DFT results

crystal, case, theory, highest Hirshfeld spin population on one terminal hydrogen atom bound to the central gallium, Hirshfeld fragment spin population ρ_spin of the hydroxo ligand
gaseous GaH2(OH)⁻, "doublet, anion of: dihydrido(hydroxo)gallium", ωB97X-D3(BJ), 0.07, 0.08